DFT results

At the HSE level, S substituting for N (site 3 of 3) in Nb2Mo3N5 in P-6m2 (1 in 20) shows an energy of substitution of 1.07 eV.
According to HSE, sulfur incorporated on the iodine sublattice (next to 4 K and 2 Na) in orthorhombic ordered K0.6Na0.4I in Immm, No. 71 (1 in 15) has a lattice parameter along the a axis of 4.779 Å, a b of 6.933 Å, a length of lattice vector c of 24.37 Å, a mean dopant–neighbour distance over the 6 closest atoms of 3.299 Å and a relative change in volume per atom of -1.538 %.
At the r²SCAN level, a neutral titanium vacancy in tetragonal TiMo2Pt in P4_2/mmc, No. 131 (32-atom cell) shows a mean outward relaxation of the nearest neighbours around the defect of -0.048 Å and a maximum displacement of a host atom from its unrelaxed position of 0.278 Å.
According to r²SCAN, a neutral arsenic vacancy (next to 3 Al and 1 Ga) in trigonal GaAl3PAs3 in P3m1, No. 156 (32-atom cell, from the pure elements) has an energy of formation of 4.22 eV.
According to GGA-PBEsol, the (110) surface of RuPt8 in I4/mmm (11.7 Å film) has a density of states within about 0.2 eV of the Fermi energy of 1.764 states/eV per atom.
According to r2SCAN+rVV10, selenium incorporated on the oxygen sublattice (site 4 of 4) in triclinic NaFeSO4F in P-1, No. 2 (1 in 16) has a net magnetic moment of the simulation cell (spin only) of 0.000 μB and a largest atomic spin magnetic moment of 3.502 μB.
In the lab, CdSe (hexagonal, P63mc) shows an electron affinity of 4.95 eV. At the r²SCAN level, a (1 0 1)-oriented tetragonal CdSe surface in P4_2/mnm, No. 136 (11.2 Å film) shows an electron affinity of 4.26 eV.
At the PBEsol+DMFT level, Ru substituting for Fe in FeCo7 in Fm-3m (1 in 4) shows a maximum long-time d-shell magnetic moment in the paramagnetic phase of 1.815 μB and a maximum short-time (τ = 0) d-shell moment of 2.379 μB.
According to r²SCAN, MgAg3ZnGa in P21/m has a shortest interatomic distance of 2.701 Å.
According to r²SCAN, a (11-20)-oriented trigonal Ru3CuAl2 surface in P-3m1, No. 164 (4.2 Å film) has a surface energy of 2.22 J m-2.
According to MS-PBEl, Ca substituting for Pt in PtTe2 in P-3m1 (1 in 18) (remark: doubtful: it includes the strain energy of another functional's geometry) has an energy of substitution of -0.40 eV.
At the vdW-DF2 level, tantalum incorporated on the niobium sublattice in cubic Sr3Nb4O12 in Im-3, No. 204 (1 in 8) shows an energy of substitution of -0.41 eV.